Relaxed structures from a DFT study of Mg on Ga's site next to a vacancy of Ga in Ga2O3 (C2/m)

They can include metastable forms and reference structures, such as a clean host or a free molecule. Learned potentials proposed many of the starting structures, and made any amorphous part.

A periodic cell (Ga66MgO102, charge -3, net moment 1 μB), relaxed in HSE06:
169
Lattice="-3.3507 -4.5598 -11.2842 -1.3888 -12.1593 5.641 -10.8679 6.0797 -5.6454" pbc="T T T"
Ga -13.521 -1.352 -15.253
O -13.091 -4.552 -13.488
O -13.002 -1.513 -13.493
O -13.183 1.517 -13.399
Ga -10.169 -3.068 -12.957
Ga -10.191 -0.008 -12.952
O -9.21 -4.573 -12.695
O -9.207 -1.522 -12.674
Ga -13.411 -3.021 -12.353
Ga -13.435 -6.087 -12.319
Ga -13.355 -0.012 -12.275
O -11.531 -6.081 -11.663
O -11.523 -3.041 -11.649
O -11.495 -0.002 -11.614
O -5.296 -4.558 -11.515
O -13.568 -7.593 -10.904
O -7.476 -6.143 -10.919
O -13.578 -4.568 -10.925
O -7.474 -2.974 -10.925
O -13.551 -1.533 -10.892
Ga -11.679 -4.56 -10.266
Ga -11.815 -10.637 -10.235
Ga -11.707 -7.599 -10.246
Ga -5.672 -6.044 -10.232
Ga -5.666 -3.068 -10.24
Ga -11.673 -1.523 -10.219
Ga -11.68 1.525 -10.164
O -9.805 -7.616 -9.907
O -3.702 -5.935 -9.87
O -9.776 -4.557 -9.922
O -9.776 -1.505 -9.913
O -9.762 1.524 -9.91
Ga -8.806 -6.096 -9.653
Ga -8.813 -9.134 -9.63
Ga -8.79 -3.033 -9.644
Ga -8.769 0.003 -9.624
O -12.039 -12.162 -9.084
O -12.055 -9.118 -9.078
O -5.916 -7.582 -9.062
O -11.999 -6.063 -9.086
O -12.004 -3.047 -9.073
O -5.918 -1.527 -9.075
O -11.951 3.079 -9.05
O -5.876 -4.553 -9.016
O -12.004 -0.007 -9.045
Ga -4.171 -4.564 -8.257
O -8.353 -12.138 -7.862
O -8.36 -9.131 -7.85
O -8.366 -6.104 -7.878
O -8.367 -3.011 -7.866
O -8.36 0.021 -7.841
Ga -5.411 -10.628 -7.292
Ga -11.569 -9.124 -7.32
Ga -5.419 -7.493 -7.299
Ga -11.524 -6.063 -7.318
Ga -11.518 -3.033 -7.305
Ga -5.429 -1.636 -7.307
Ga -11.557 0.053 -7.273
Ga -11.558 3.188 -7.262
O -4.341 -6.062 -7.057
O -4.338 -3.056 -7.067
O -4.471 -12.188 -7.02
O -10.595 -10.646 -7.014
O -4.453 -9.078 -7.01
O -10.588 -7.611 -7.016
O -10.534 -4.55 -7.001
O -10.588 -1.485 -7.007
O -10.597 1.592 -7.011
O -10.515 4.633 -6.909
Ga -8.666 -13.696 -6.722
Ga -8.67 -10.646 -6.683
Ga -8.662 -7.599 -6.695
Ga -8.549 -4.562 -6.74
Ga -8.671 -1.512 -6.679
Ga -8.69 1.544 -6.671
Ga -2.487 -3.031 -6.638
O -6.782 -13.666 -6.015
O -6.765 -10.641 -6.007
O -12.875 -9.114 -5.984
O -6.771 -7.615 -6.021
O -12.878 -6.061 -6.034
O -6.782 -1.511 -6.029
O -6.779 1.51 -6.024
O -6.878 -4.564 -5.884
O -8.829 -12.143 -5.286
O -8.829 -9.137 -5.279
O -8.862 -6.157 -5.305
O -8.877 -2.963 -5.282
O -2.663 -1.481 -5.254
O -8.84 0.031 -5.279
O -8.825 3.043 -5.265
O -2.651 -4.543 -5.164
Ga -6.917 -12.199 -4.605
Ga -6.922 -9.125 -4.613
Ga -13.034 -7.62 -4.622
Ga -6.949 -6.036 -4.638
Ga -6.958 -3.102 -4.635
Ga -6.93 -0.022 -4.609
Ga -6.96 3.034 -4.607
O -5.006 -12.257 -4.254
O -5.009 -9.164 -4.267
O -5.028 -6.112 -4.272
O -11.158 -4.539 -4.255
O -5.041 -3.045 -4.306
O -11.165 -1.456 -4.269
O -5.014 0.001 -4.299
O -11.143 1.622 -4.25
O -5.089 -15.339 -4.233
O -11.161 -7.583 -4.248
Ga -4.04 -13.845 -3.968
Ga -4.049 -10.714 -3.985
Ga -10.169 -9.112 -3.987
Ga -4.05 -7.626 -3.972
Ga -10.158 -6.061 -4.008
Ga -4.081 -4.569 -3.996
Ga -10.183 -2.987 -3.989
Ga -4.054 -1.539 -3.979
Ga -10.179 0.081 -3.982
O -7.248 -10.663 -3.452
O -7.243 -7.612 -3.46
O -7.275 -1.545 -3.468
O -7.269 1.508 -3.456
O -7.302 -4.573 -3.377
O -9.595 -6.074 -2.289
O -3.54 -1.607 -2.261
O -3.549 1.609 -2.268
O -3.516 -13.69 -2.21
O -3.592 -10.653 -2.21
O -9.694 -9.121 -2.222
O -3.595 -7.611 -2.193
O -3.627 -4.583 -2.205
O -9.721 -3.017 -2.219
Ga -6.818 -10.694 -1.669
Ga -6.822 -7.622 -1.68
Ga -6.824 -1.518 -1.687
Ga -6.815 -4.577 -1.634
O -5.835 -12.218 -1.386
O -5.836 -9.153 -1.384
O -5.85 -3.045 -1.36
O -5.837 -6.108 -1.347
O -11.909 -4.606 -1.273
Ga -3.921 -12.183 -1.074
Ga -3.928 -9.129 -1.052
Ga -10.003 -7.57 -1.106
Ga -10.006 -4.575 -1.112
Ga -3.93 -3.023 -1.075
Mg -3.827 -0.001 -1.102
Ga -3.929 -6.074 -1.032
O -2.025 -9.11 -0.38
O -8.156 -7.619 -0.378
O -8.166 -4.548 -0.352
O -2.051 -3.047 -0.355
O -2.041 -6.066 -0.345
O -10.254 -6.076 0.202
O -4.076 -10.645 0.358
O -4.089 -7.608 0.385
O -4.102 -4.583 0.379
Ga -2.172 -10.583 0.99
Ga -2.206 -7.565 1.078
Ga -2.196 -4.509 1.061
O -6.438 -9.108 1.328
O -6.481 -6.076 1.369
Ga -5.442 -10.62 1.653
Ga -5.477 -7.582 1.651
O -2.582 -12.131 2.15
O -2.481 -9.114 2.204
O -2.525 -6.044 2.218
Ga -2.071 -9.231 3.998
Ga -1.423 -12.149 5.584

A periodic cell (Ga66MgO102, charge -2, net moment 2 μB), relaxed in HSE06:
169
Lattice="-3.3507 -4.5598 -11.2842 -1.3888 -12.1593 5.641 -10.8679 6.0797 -5.6454" pbc="T T T"
Ga -13.536 1.507 -15.246
O -13.089 -4.559 -13.508
O -13.078 -1.528 -13.485
O -13.096 1.502 -13.476
Ga -10.166 -3.013 -12.957
Ga -10.167 0.061 -12.943
O -9.183 -4.538 -12.66
O -9.194 -1.485 -12.66
Ga -13.391 -6.095 -12.356
Ga -13.418 -3.049 -12.337
Ga -13.409 -0.005 -12.312
O -11.527 -6.011 -11.71
O -11.516 -3.016 -11.664
O -5.389 -4.557 -11.633
O -11.515 0.008 -11.648
O -13.615 -7.578 -10.962
O -7.427 -6.074 -10.946
O -13.58 -4.542 -10.932
O -7.436 -3.027 -10.919
O -13.577 -1.518 -10.913
Mg -11.66 -7.613 -10.253
Ga -11.653 -4.525 -10.291
Ga -11.665 1.544 -10.252
Ga -11.693 -10.604 -10.192
Ga -5.558 -6.086 -10.237
Ga -5.548 -3.036 -10.232
Ga -11.678 -1.51 -10.222
O -9.719 -7.595 -9.892
O -3.643 -6.102 -9.917
O -9.755 -4.551 -9.916
O -9.758 -1.487 -9.928
O -9.76 1.591 -9.896
Ga -8.772 -9.111 -9.621
Ga -8.772 -6.081 -9.636
Ga -8.786 -3.015 -9.63
Ga -8.794 0.058 -9.627
O -12.013 -12.164 -9.077
O -5.867 -7.619 -9.092
O -12.156 -5.968 -9.128
O -5.861 -4.558 -9.081
O -11.975 -3.038 -9.083
O -5.87 -1.514 -9.074
O -11.999 0.011 -9.084
O -12.051 3.03 -9.061
O -12.042 -9.156 -9.03
O -8.273 -9.134 -7.854
O -8.149 -6.071 -7.932
O -8.293 -3.029 -7.871
O -8.343 -0.008 -7.852
O -8.336 -12.143 -7.837
Ga -5.429 -13.681 -7.301
Ga -5.448 -10.646 -7.312
Ga -11.551 -8.981 -7.29
Ga -5.446 -7.602 -7.307
Ga -5.427 -4.561 -7.3
Ga -11.541 -3.198 -7.295
Ga -5.404 -1.508 -7.297
Ga -11.546 -0.061 -7.311
Ga -11.559 3.01 -7.303
O -4.451 -12.158 -7.023
O -10.581 -10.578 -7.001
O -4.459 -9.125 -7.02
O -4.451 -6.09 -7.018
O -10.508 -4.656 -6.957
O -4.438 -3.042 -7.015
O -10.583 -1.595 -7.032
O -10.581 1.486 -7.008
O -10.579 4.547 -7.017
O -10.51 -7.523 -6.937
Ga -8.615 -7.572 -6.762
Ga -8.611 -4.584 -6.758
Ga -8.671 -13.662 -6.682
Ga -8.686 -10.612 -6.666
Ga -2.523 -3.04 -6.682
Ga -8.68 -1.543 -6.684
Ga -8.664 1.513 -6.717
O -6.773 -13.68 -6.004
O -6.775 -10.653 -6.001
O -12.924 -9.132 -6.008
O -6.765 -7.621 -6.001
O -6.759 -4.535 -6.008
O -6.768 -1.503 -6.02
O -6.775 1.522 -6.019
O -12.893 -6.084 -5.854
Ga -10.868 -6.086 -5.652
O -8.846 -6.079 -5.44
O -8.828 -12.155 -5.271
O -8.813 -9.135 -5.256
O -2.713 -4.577 -5.265
O -8.812 -3.03 -5.278
O -2.72 -1.543 -5.278
O -8.832 -0.009 -5.289
O -8.836 3.023 -5.269
Ga -6.934 -12.153 -4.593
Ga -6.959 -9.12 -4.59
Ga -7.064 -6.08 -4.591
Ga -6.954 -3.041 -4.605
Ga -6.944 0 -4.614
Ga -6.933 3.047 -4.596
Ga -13.123 -7.581 -4.538
O -11.226 -4.657 -4.35
O -5.025 -15.202 -4.272
O -5.024 -12.156 -4.267
O -5.041 -9.12 -4.27
O -11.227 -7.503 -4.33
O -5.082 -6.077 -4.28
O -5.043 -3.038 -4.27
O -11.142 -1.6 -4.277
O -5.034 0.009 -4.268
O -11.151 1.482 -4.281
Ga -4.032 -13.68 -3.987
Ga -4.041 -10.631 -3.98
Ga -10.197 -8.965 -4.007
Ga -4.081 -7.583 -3.991
Ga -4.075 -4.571 -3.988
Ga -10.188 -3.202 -4.019
Ga -4.054 -1.518 -3.988
Ga -10.181 -0.065 -3.997
Ga -10.184 3.01 -3.973
O -7.264 -1.509 -3.45
O -7.263 -10.647 -3.421
O -7.292 -7.603 -3.428
O -7.29 -4.555 -3.442
O -7.275 1.525 -3.446
O -3.586 -13.686 -2.21
O -3.598 -10.626 -2.206
O -9.758 -9.102 -2.213
O -3.603 -7.59 -2.22
O -3.607 -4.563 -2.212
O -9.737 -3.068 -2.236
O -3.616 -1.525 -2.209
O -3.609 1.537 -2.197
O -9.662 -6.087 -2.14
Ga -6.785 -10.653 -1.651
Ga -6.828 -7.601 -1.657
Ga -6.838 -4.568 -1.668
Ga -6.825 -1.502 -1.673
O -5.789 -12.161 -1.36
O -5.833 -9.112 -1.365
O -5.838 -6.083 -1.374
O -11.965 -4.575 -1.39
O -5.856 -3.041 -1.372
Ga -3.804 -12.16 -1.062
Ga -3.937 -3.044 -1.051
Ga -3.92 0.003 -1.052
Ga -3.913 -9.114 -1.047
Ga -10.078 -7.637 -0.995
Ga -3.926 -6.083 -1.049
Ga -10.075 -4.514 -1
O -2.049 -9.111 -0.385
O -8.178 -7.613 -0.368
O -2.027 -6.095 -0.375
O -8.197 -4.659 -0.414
O -2.037 -3.051 -0.37
O -4.104 -10.617 0.364
O -4.085 -7.594 0.363
O -10.24 -6.101 0.392
O -4.077 -4.572 0.354
Ga -2.173 -7.634 1.023
Ga -2.193 -4.581 1.033
Ga -2.254 -10.672 1.108
O -6.414 -9.11 1.374
O -6.409 -6.076 1.368
Ga -5.429 -10.636 1.662
Ga -5.421 -7.59 1.667
O -2.57 -9.119 2.219
O -2.521 -6.103 2.188
O -2.704 -12.165 2.292
Ga -2.089 -12.172 3.992

A periodic cell (Ga66MgO102, charge -1, net moment 1 μB), relaxed in HSE06:
169
Lattice="-3.3507 -4.5598 -11.2842 -1.3888 -12.1593 5.641 -10.8679 6.0797 -5.6454" pbc="T T T"
Ga -13.51 1.346 -15.241
O -12.947 -4.568 -13.494
O -12.964 1.502 -13.486
O -12.944 -1.522 -13.395
Ga -10.174 -3.03 -12.936
Ga -10.175 0.014 -12.948
O -9.198 -4.564 -12.642
O -9.194 -1.515 -12.645
Ga -13.417 -6.056 -12.36
Ga -13.305 -3.057 -12.27
Ga -13.321 -0.006 -12.258
O -5.391 -4.541 -11.683
O -11.523 -6.086 -11.643
O -11.46 -3.057 -11.585
O -11.465 0.009 -11.583
O -13.592 -7.604 -10.935
O -7.444 -6.09 -10.912
O -13.546 -4.567 -10.907
O -7.425 -3.056 -10.928
O -13.507 -1.519 -10.827
Ga -11.687 -10.651 -10.265
Ga -11.712 -7.59 -10.256
Ga -5.563 -5.969 -10.347
Ga -11.664 -4.553 -10.221
Ga -5.539 -3.056 -10.218
Ga -11.648 -1.508 -10.181
Ga -11.629 1.537 -10.205
O -9.796 -7.582 -9.957
O -9.756 -4.548 -9.895
O -9.739 -1.508 -9.876
O -9.705 1.551 -9.929
O -3.764 -6.183 -9.824
Ga -8.82 -9.114 -9.653
Ga -8.803 -6.078 -9.631
Ga -8.753 -3.03 -9.62
Ga -8.733 0.016 -9.618
O -12.001 -12.143 -9.089
O -12.042 -9.113 -9.123
O -5.928 -7.654 -9.055
O -12.043 -6.066 -9.089
O -5.958 -4.584 -9.069
O -5.862 -1.565 -9.066
O -11.992 -3.045 -9.042
O -11.972 0.025 -9.047
O -11.984 3.047 -9.03
Ga -3.75 -7.623 -8.543
O -8.295 -12.234 -7.909
O -8.424 -9.024 -7.896
O -6.339 -7.852 -7.811
O -8.419 -6.097 -7.832
O -8.325 -3.037 -7.835
O -8.342 0.022 -7.827
Ga -5.416 -13.591 -7.301
Ga -5.385 -10.43 -7.312
Ga -11.655 -9.17 -7.339
Ga -11.637 -6.046 -7.315
Ga -5.367 -4.77 -7.323
Ga -11.548 -3.043 -7.274
Ga -5.414 -1.624 -7.294
Ga -11.51 0.006 -7.289
O -4.232 -9.029 -7.169
O -4.278 -6.209 -7.16
Ga -11.534 3.059 -7.231
O -4.453 -12.055 -7.034
O -10.627 -10.621 -7.035
O -10.731 -7.603 -7.021
O -10.58 -4.578 -6.989
O -4.451 -3.161 -7.006
O -10.563 -1.529 -6.985
O -10.566 1.532 -6.98
O -10.577 4.596 -7.002
Ga -8.899 -7.614 -6.768
Ga -8.66 -13.651 -6.713
Mg -8.64 -10.645 -6.726
Ga -8.648 -4.555 -6.698
Ga -2.542 -3.086 -6.692
Ga -8.657 -1.492 -6.679
Ga -8.636 1.586 -6.668
O -6.75 -13.692 -6.003
O -6.688 -10.572 -5.974
O -12.929 -9.118 -5.974
O -12.945 -6.058 -6.003
O -6.749 -4.655 -6.016
O -6.769 -1.563 -6.009
O -6.741 1.428 -5.998
O -8.724 3.045 -5.426
O -8.786 -12.21 -5.257
O -8.718 -8.954 -5.299
O -8.765 -6.137 -5.284
O -8.814 -3.065 -5.275
O -2.704 -1.534 -5.262
O -8.833 -0.006 -5.26
O -2.672 -4.565 -5.249
Ga -6.924 -12.213 -4.628
Ga -13.077 -7.611 -4.58
Ga -6.933 -2.996 -4.604
Ga -6.95 0.016 -4.591
Ga -7.052 3.038 -4.564
Ga -6.942 -9.285 -4.509
Ga -6.952 -5.944 -4.492
O -5.038 -6.073 -4.361
O -5.018 -12.221 -4.26
O -5.028 -9.156 -4.343
O -11.152 -7.572 -4.31
O -11.143 -4.533 -4.294
O -5.029 -3.047 -4.265
O -11.152 -1.444 -4.264
O -5.031 -0.011 -4.261
O -5.016 -15.314 -4.249
O -11.26 1.589 -4.2
Ga -4.05 -13.771 -3.979
Ga -4.042 -10.687 -3.998
Ga -10.124 -9.073 -4.037
Ga -4.074 -7.618 -4.034
Ga -10.169 -6.057 -3.99
Ga -4.032 -4.565 -3.994
Ga -10.181 -2.982 -3.989
Ga -4.043 -1.52 -3.972
Ga -10.165 0.133 -3.953
O -7.136 -7.604 -3.562
O -7.293 -10.735 -3.398
O -7.306 -4.489 -3.399
O -7.265 -1.514 -3.439
O -7.261 1.506 -3.418
O -9.626 -9.094 -2.296
O -3.589 -13.719 -2.199
O -3.61 -10.662 -2.214
O -3.639 -7.619 -2.243
O -9.719 -6.074 -2.221
O -3.598 -4.572 -2.217
O -9.734 -3.028 -2.213
O -3.589 -1.522 -2.194
O -3.608 1.521 -2.222
Ga -6.818 -7.615 -1.707
Ga -6.847 -1.511 -1.66
Ga -6.811 -10.714 -1.622
Ga -6.831 -4.541 -1.622
O -5.841 -6.073 -1.456
O -5.828 -12.241 -1.363
O -5.851 -9.153 -1.443
O -11.973 -4.508 -1.384
O -5.838 -3.027 -1.375
Ga -3.939 -9.132 -1.058
Ga -3.947 -6.112 -1.084
Ga -10.072 -4.563 -1.051
Ga -3.935 -3.048 -1.055
Ga -3.949 0.025 -1.073
Ga -3.939 -12.188 -1.044
Ga -10.031 -7.642 -1.025
O -2.047 -9.119 -0.363
O -8.122 -7.513 -0.421
O -2.047 -6.11 -0.402
O -8.187 -4.543 -0.374
O -2.07 -3.041 -0.327
O -4.104 -7.605 0.333
O -4.105 -4.565 0.339
O -4.115 -10.625 0.36
O -10.237 -6.101 0.357
Ga -2.206 -4.683 0.939
Ga -2.211 -10.631 1.041
Ga -2.21 -7.602 1.08
O -6.475 -9.123 1.31
O -6.416 -6.08 1.316
Ga -5.476 -10.619 1.648
Ga -5.462 -7.621 1.646
O -2.533 -12.148 2.198
O -2.513 -9.118 2.205
O -2.598 -6.075 2.207
Ga -2.057 -12.119 3.963

A periodic cell (Ga66MgO102, net moment 2 μB), relaxed in HSE06:
169
Lattice="-3.3507 -4.5598 -11.2842 -1.3888 -12.1593 5.641 -10.8679 6.0797 -5.6454" pbc="T T T"
Ga -13.541 1.524 -15.288
O -13.135 -4.58 -13.518
O -13.13 -1.537 -13.498
O -13.073 1.522 -13.52
Ga -10.112 -3.05 -12.95
Ga -10.144 0.026 -12.876
O -9.154 -4.571 -12.641
O -9.167 -1.515 -12.547
Ga -13.474 -3.072 -12.387
Ga -13.453 0.01 -12.359
Ga -13.406 -6.084 -12.348
O -5.393 -4.534 -11.661
O -11.515 -3.104 -11.732
O -11.559 -0.079 -11.664
O -11.516 -6.06 -11.645
O -13.545 -7.6 -10.932
O -7.428 -6.046 -10.925
O -13.553 -4.539 -10.938
O -7.458 -2.938 -10.914
O -13.592 -1.552 -10.939
Ga -11.654 -1.675 -10.498
Mg -11.657 1.659 -10.45
Ga -5.548 -6.113 -10.259
Ga -11.675 -10.62 -10.22
Ga -11.672 -7.565 -10.246
Ga -11.673 -4.553 -10.219
Ga -5.576 -3.045 -10.225
O -9.779 -7.492 -9.909
O -3.65 -6.078 -9.927
O -9.754 -4.436 -9.912
O -9.759 -10.591 -9.835
O -9.905 -1.381 -9.826
O -9.812 1.372 -9.82
Ga -8.81 -9.024 -9.664
Ga -8.772 -5.969 -9.633
Ga -8.804 -2.859 -9.585
O -11.995 -9.079 -9.087
O -5.901 -7.622 -9.102
O -12.027 -6.039 -9.07
O -5.893 -4.566 -9.1
O -12.049 -2.981 -9.116
O -5.875 -1.472 -9.118
O -12.536 0.039 -9.134
O -12.075 3.06 -9.069
O -11.966 -12.131 -9.02
Ga -9.801 0.038 -8.519
O -12.234 0.051 -7.966
O -8.333 -9 -7.882
O -8.315 -6.006 -7.856
O -8.209 -2.994 -7.854
O -8.469 -12.131 -7.713
O -8.162 0.014 -7.713
Ga -5.477 -10.684 -7.261
Ga -11.563 -9.023 -7.315
Ga -5.481 -7.618 -7.325
Ga -11.554 -5.964 -7.293
Ga -5.464 -4.561 -7.315
Ga -11.518 -2.833 -7.332
Ga -5.461 -1.508 -7.31
Ga -11.508 2.906 -7.341
O -10.392 -1.396 -7.191
O -10.382 1.462 -7.169
O -4.476 -3.032 -7.066
O -4.467 -12.186 -6.971
O -4.518 -9.148 -6.983
O -10.568 -7.507 -7.024
O -4.494 -6.097 -7.044
O -10.569 -4.431 -7.045
O -10.56 4.5 -7.007
O -10.597 -10.571 -6.935
Ga -8.644 -13.813 -6.803
Ga -8.686 -10.456 -6.795
Ga -8.681 -7.498 -6.687
Ga -8.661 -4.489 -6.71
Ga -2.564 -3.033 -6.706
Ga -8.585 -1.512 -6.59
Ga -8.577 1.559 -6.584
O -12.925 -9.003 -6.089
O -6.843 -13.592 -6.016
O -6.885 -10.738 -5.975
O -6.814 -7.622 -6.005
O -12.891 -6.044 -6.006
O -6.782 -4.56 -5.994
O -6.725 -1.532 -5.943
O -6.72 1.551 -5.926
O -2.772 -4.56 -5.365
O -8.857 -9.182 -5.267
O -8.836 -6.075 -5.275
O -8.811 -3.034 -5.259
O -2.708 -1.499 -5.296
O -8.776 0.007 -5.185
O -8.805 3.06 -5.233
Ga -6.992 -9.116 -4.564
Ga -13.063 -7.624 -4.566
Ga -6.951 -6.073 -4.591
Ga -6.92 -3.043 -4.563
Ga -6.742 -12.151 -4.541
Ga -6.923 0.002 -4.535
Ga -6.92 3.072 -4.546
O -5.041 -15.18 -4.296
O -4.92 -12.149 -4.274
O -5.063 -9.152 -4.282
O -11.132 -7.698 -4.257
O -5.043 -6.095 -4.297
O -11.138 -4.602 -4.274
O -5.022 -3.038 -4.275
O -11.17 -1.557 -4.297
O -5.016 -0.006 -4.258
O -11.18 1.511 -4.295
Ga -3.992 -13.705 -3.982
Ga -3.978 -10.604 -3.962
Ga -4.085 -7.624 -3.989
Ga -10.183 -6.154 -3.976
Ga -4.053 -4.566 -4.019
Ga -10.18 -3.067 -3.984
Ga -4.022 -1.53 -3.988
Ga -10.217 -0.021 -4.033
Ga -10.204 3.028 -3.995
Ga -10.197 -9.286 -3.919
O -7.28 -10.682 -3.454
O -7.276 -7.595 -3.424
O -7.269 -4.565 -3.423
O -7.263 -1.526 -3.4
O -7.25 1.543 -3.403
O -3.557 1.454 -2.25
O -3.597 -13.672 -2.213
O -3.575 -10.63 -2.193
O -9.583 -9.109 -2.186
O -3.641 -7.612 -2.211
O -9.715 -6.09 -2.202
O -3.64 -4.589 -2.231
O -9.727 -3.05 -2.206
O -3.585 -1.544 -2.213
Ga -6.852 -10.648 -1.658
Ga -6.801 -4.569 -1.651
Ga -6.826 -7.608 -1.639
Ga -6.806 -1.531 -1.636
O -5.843 -12.157 -1.397
O -5.857 -9.14 -1.371
O -11.977 -4.582 -1.36
O -5.828 -3.044 -1.362
O -5.839 -6.094 -1.331
Ga -10.043 -7.611 -1.053
Ga -10.045 -4.571 -1.05
Ga -3.896 -3.074 -1.075
Ga -3.901 -0.061 -1.056
Ga -3.915 -12.161 -1.047
Ga -3.925 -9.115 -1.033
Ga -3.917 -6.09 -1.014
O -2.011 -9.079 -0.39
O -8.15 -4.555 -0.359
O -2.014 -3.061 -0.393
O -8.149 -7.581 -0.316
O -2.209 -6.093 -0.181
O -4.074 -10.643 0.345
O -4.146 -4.479 0.349
O -4.165 -7.681 0.4
O -10.21 -6.069 0.372
Ga -2.173 -10.638 1.025
Ga -2.233 -7.573 1.029
Ga -2.235 -4.615 1.028
O -6.408 -9.112 1.469
Ga -5.418 -10.647 1.607
Ga -5.447 -7.57 1.713
O -2.511 -12.161 2.2
O -2.552 -9.13 2.202
O -2.651 -6.107 2.298
Ga -2.064 -12.218 3.975
Ga -2.085 -9.145 3.969

A periodic cell (Ga66MgO102, charge +1, net moment 1 μB), relaxed in HSE06:
169
Lattice="-3.3507 -4.5598 -11.2842 -1.3888 -12.1593 5.641 -10.8679 6.0797 -5.6454" pbc="T T T"
Ga -13.524 -1.536 -15.253
Ga -13.54 1.504 -15.252
O -13.043 -4.576 -13.506
O -13.046 -1.531 -13.486
O -13.072 1.506 -13.488
Ga -10.183 -3.057 -12.946
Ga -10.176 -0.042 -12.947
O -9.18 -4.565 -12.671
O -9.18 -1.546 -12.662
Ga -13.393 -6.09 -12.368
Ga -13.374 -3.059 -12.33
Ga -13.383 -0.011 -12.314
O -11.528 -6.111 -11.695
O -5.387 -4.56 -11.654
O -11.513 -3.047 -11.633
O -11.508 -0.009 -11.641
O -13.565 -7.607 -10.918
O -7.439 -6.08 -10.917
O -13.548 -4.577 -10.92
O -7.439 -3.044 -10.916
O -13.55 -1.533 -10.899
Ga -11.678 -10.624 -10.223
Ga -11.682 -7.557 -10.221
Ga -5.557 -6.092 -10.237
Ga -11.683 -4.589 -10.228
Ga -5.56 -3.052 -10.241
Ga -11.669 -1.522 -10.228
Ga -11.677 1.529 -10.233
O -9.778 -7.614 -9.956
O -9.776 -4.543 -9.961
O -3.642 -6.098 -9.929
O -9.762 -1.51 -9.913
O -9.748 1.555 -9.929
Ga -8.828 -6.078 -9.672
Ga -8.785 -9.109 -9.617
Ga -8.792 -3.04 -9.624
Ga -8.783 0.019 -9.64
O -12.03 -12.151 -9.079
O -5.893 -7.609 -9.07
O -11.91 -6.073 -9.069
O -5.9 -4.579 -9.076
O -5.907 -1.533 -9.091
O -12.001 0.014 -9.074
O -11.907 3.11 -9.11
O -11.964 -9.078 -9.032
O -11.959 -3.066 -9.032
O -8.321 -12.153 -7.853
O -8.644 -6.081 -7.852
O -8.336 -0.003 -7.861
O -8.463 -9.053 -7.811
O -8.472 -3.108 -7.815
Ga -5.413 -10.657 -7.299
Ga -11.648 -9.231 -7.259
Ga -5.365 -7.628 -7.311
Ga -5.388 -4.573 -7.314
Ga -11.655 -2.926 -7.258
Ga -5.447 -1.519 -7.318
Ga -11.569 0.046 -7.296
Ga -11.552 3.075 -7.31
Mg -11.578 -6.079 -7.206
O -10.55 4.593 -7.051
O -4.431 -12.178 -7.016
O -10.583 -10.679 -6.998
O -4.398 -9.154 -7.026
O -4.41 -6.094 -7.024
O -4.448 -3.031 -7.04
O -10.591 -1.478 -6.991
O -10.577 1.553 -7.014
Ga -8.658 -13.678 -6.692
Ga -8.656 -10.634 -6.687
Ga -2.58 -3.055 -6.693
Ga -8.668 -1.527 -6.692
Ga -8.672 1.52 -6.719
Ga -8.536 -7.557 -6.58
Ga -8.55 -4.607 -6.579
O -10.748 -7.728 -6.375
O -10.752 -4.43 -6.375
O -6.767 -13.692 -6.023
O -6.763 -10.66 -6.023
O -13 -9.176 -6.027
O -6.685 -7.676 -6.026
O -13.051 -6.077 -5.985
O -6.698 -4.501 -6.02
O -6.783 -1.504 -6.029
O -6.804 1.546 -6.026
O -8.676 -6.085 -5.364
O -8.823 -12.164 -5.291
O -8.753 -9.145 -5.269
O -2.712 -4.581 -5.254
O -8.763 -3.022 -5.27
O -2.763 -1.542 -5.278
O -8.837 0.005 -5.294
O -8.838 3.048 -5.285
O -11.095 -7.703 -4.965
O -11.102 -4.457 -4.965
Ga -13.163 -7.562 -4.681
Ga -6.939 -12.168 -4.607
Ga -6.89 -9.135 -4.594
Ga -6.907 -3.032 -4.592
Ga -6.967 0.004 -4.607
Ga -6.96 3.042 -4.588
Ga -6.998 -6.077 -4.513
O -5.038 -15.214 -4.292
O -5.029 -12.168 -4.279
O -5.002 -9.132 -4.273
O -5.06 -6.081 -4.269
O -5.026 -3.039 -4.258
O -11.143 -1.555 -4.283
O -5.063 0.01 -4.273
O -11.159 1.506 -4.272
Ga -4.058 -13.692 -3.984
Ga -4.028 -10.654 -3.988
Ga -10.11 -9.083 -4.033
Ga -4.056 -7.589 -3.987
Ga -4.062 -4.573 -3.972
Ga -10.119 -3.079 -4.031
Ga -4.077 -1.507 -3.968
Ga -10.175 -0.022 -3.992
O -7.274 -10.652 -3.446
O -7.257 -7.628 -3.419
O -7.263 -4.533 -3.405
O -7.28 -1.514 -3.448
O -7.298 1.523 -3.439
O -3.602 -13.693 -2.216
O -3.608 -10.628 -2.209
O -9.778 -9.072 -2.248
O -3.605 -7.583 -2.209
O -9.765 -6.078 -2.199
O -3.574 -4.554 -2.201
O -9.775 -3.096 -2.25
O -3.564 -1.506 -2.209
O -3.575 1.522 -2.213
Ga -6.841 -10.64 -1.671
Ga -6.818 -7.59 -1.651
Ga -6.819 -1.52 -1.681
Ga -6.804 -4.541 -1.637
O -5.857 -12.158 -1.381
O -5.865 -9.12 -1.359
O -5.835 -6.07 -1.351
O -11.938 -4.576 -1.411
O -5.816 -3.024 -1.37
Ga -3.964 -12.16 -1.087
Ga -3.981 -9.1 -1.06
Ga -10.067 -7.621 -0.994
Ga -3.925 -6.072 -1.035
Ga -10.063 -4.536 -0.987
Ga -3.912 -3.032 -1.049
Ga -3.925 0.006 -1.046
O -2.139 -9.061 -0.383
O -8.187 -7.567 -0.382
O -2.039 -6.071 -0.354
O -8.179 -4.58 -0.368
O -2.028 -3.028 -0.372
O -4.162 -10.604 0.368
O -4.105 -7.579 0.381
O -10.217 -6.064 0.403
O -4.083 -4.552 0.379
Ga -2.306 -10.668 0.963
Ga -2.204 -7.606 1.052
Ga -2.201 -4.568 1.053
O -6.453 -9.096 1.377
O -6.428 -6.067 1.383
Ga -5.485 -10.624 1.67
Ga -5.447 -7.587 1.663
O -2.417 -12.155 2.179
O -2.434 -9.181 2.176
O -2.539 -6.093 2.215
Ga -2.093 -12.149 3.975
Ga -2.068 -9.134 3.975
